compound, symmetry, case, theory, remark, result
reaction of adsorbed Al(CH3)2 with adsorbed RhCl(CO)2 to form adsorbed Al(CH3)2Cl and Rh(CO)2 on Rh(100), -, -, rev-vdW-DF2, this method puts whole depositions too far uphill, reaction energy with each species adsorbed separately -0.26 eV
zinc-blende indium(III) phosphide, "F-43m, no. 216", "beryllium-on-indium substitution next to a selenium-on-phosphorus substitution, charge 0, C3v symmetry, local vibrational mode: the 3rd highest of 4, in a phonon gap", r2SCAN, "its lab check passed, but had no case like this; less sure, as it changed much with one k-point", harmonic vibrational wavenumber 252 cm^-1
gaseous AsMe2(NiPr2), -, name: (diisopropylamino)dimethylarsine, ωB97M-V without VV10//ωB97X-D3(BJ), not checked against measurements, static isotropic electronic polarizability α_iso 20.8 Å3
gaseous FeMe(CO)2, -, name: dicarbonyl(methyl)iron, ωB97M-V//ωB97X-D3(BJ), not checked against measurements; a ground state's spin is unsure; spin-contaminated, EA (adiabatic) 1.43 eV
W2C (tungsten semicarbide), "P-31m, no. 162", "tin impurity atoms dissolved, Δμi ≤ 0 and vacancy E_f ≥ 0 as the only bounds on the rich limits, no limits from other compounds", r2SCAN, "not checked against measurements; a lower, disordered structure isn't counted; this route is in doubt", "activation energy for interstitial diffusion at equilibrium under W-rich conditions, referenced to the most stable site 5.74 eV; activation energy for interstitial diffusion at equilibrium under C-rich conditions, referenced to the most stable site 5.78 eV"
a-In-Zn-O (cation ratio In:Zn = 1:3), -, "O atom (bonded to 1 In and 3 Zn; 2.92 Å from the defect) at an O vacancy (charge +2; the missing O was bonded to 1 In and 3 Zn; nearest metals Zn at 2.1 Å, Zn at 2.1 Å, In at 2.5 Å, Zn at 2.8 Å and In at 3.3 Å)", HSE06 on r2SCAN geometries, such values missed their lab check; a learned potential made the glass, ¹⁷O quadrupolar coupling constant C_Q -2.91 MHz
vacant O site in amorphous In–Sn–Zn oxide (In:Sn:Zn = 1:1:1), -, "EF − E_CBM = 0, Δμ = 0 with respect to ½O2", HISS, "a learned potential made the glass; not checked against measurements; some of its traps are shallow in r2SCAN, and may ionise in a larger cell", σ of the defect formation energy E^f over all sampled sites for q = 0 0.44 eV
4H-silicon carbide, "P6_3mc, no. 186", "chlorine-on-carbon substitution, 4H phase, 1×10²⁰ cm⁻³ defects on C h sites, charge state -1, without free-carrier scattering", HSE06 (partly with r2SCAN force constants) + T-matrix and Boltzmann transport, "the same calculation in r2SCAN missed its lab check on dopants that give free carriers; the defect's scattering is probably a little low; from a small supercell, whose images affect the defect strongly", "κL (⊥ c, 300 K) 238 W m-1 K-1; lattice thermal conductivity along the c axis at 300 K 204 W m-1 K-1"
sapphire (aluminium oxide), -, "yttrium-on-aluminum substitution next to an oxygen vacancy, total magnetic moment 0 μB for q = +2 and 1 μB for q = +1, metastable configuration at q = +1", r2SCAN, such energies were too low in their lab check, "Eem for electron capture at q = +2 (vertical, if radiative) 2.80 eV; E_opt (vertical), electron photoionization to the conduction band from charge +1 5.65 eV; vertical emission energy for recombination of a valence band hole with the defect in charge state +1 1.50 eV; vertical photoionization energy for hole emission from charge state +2 4.35 eV"
clean Ge(111)-2×2 with adatoms, -, "reaction Si(SiH3)4(g) → Si(SiH3)3* + SiH3* (dissociative adsorption; Si(SiH3)3 goes to the Ge adatom and SiH3 to the Ge rest atom) at an adatom and the nearest rest atom (bare Ge and bare Ge), 1.66 nm² cell", r2SCAN+rVV10, -, "TS bond distance Si-Ge, shorter of the two bonds formed in the reaction 2.73 Å; distance between Si and Ge at the transition state, the longer of two bonds the reaction forms 2.74 Å; transition-state interatomic distance of the Si–Si bond broken in the reaction 2.57 Å; lower bound on ν‡ (imaginary mode, absolute value) 127 cm^-1"
ordered Hf0.5Zr0.5O2, "Pc, no. 7", "silver-on-hafnium substitution, spin magnetic moments of 1 and 0 μB in charge states 0 and -1, respectively", DD-r2SCAN, -, configuration-coordinate difference ΔQ between the q = 0 and q = -1 equilibrium geometries 2.34 amu^½ Å; largest atomic displacement between the 0 and -1 charge states 0.23 Å
non-crystalline In2O3, -, "O atom (bonded to 4 In; 3.84 Å from the defect) at an O vacancy (charge +2; the missing O was bonded to 4 In; nearest metals In at 2.3 Å, In at 2.5 Å, In at 2.5 Å, In at 2.7 Å and In at 3.7 Å)", r2SCAN, such values missed their lab check; a learned potential made the glass, ¹⁷O quadrupolar coupling constant C_Q 2.98 MHz; quadrupolar asymmetry parameter ηQ 0.66